Computed values

At the HSE06 level, the Σ65 (810)[001] symmetric tilt grain boundary in diamond-cubic Si (remark: from thin grains and few k-points, so it can be tenths of an eV off) shows a calculated E_gap of 1.19 eV, a highest occupied level vs. bulk VBM of -0.02 eV and a lowest unoccupied level relative to the bulk conduction band minimum of 0.03 eV.

According to HSE06 on r2SCAN geometries, an ordered alloy with B on 1 of 8 Al sites in AlN [P63mc] (wurtzite structure, neutral Al7BN8 cell of symmetry P3m1, in shear on (10-10) along [-12-10], other stresses relaxed) (remark: on a coarse k-mesh that may miss the band edges) has an energy gap E_g at the strain where the r2SCAN stress is largest (top of the filled states to bottom of the empty states, vanishing if the solute adds free electrons or holes) of 4.87 eV.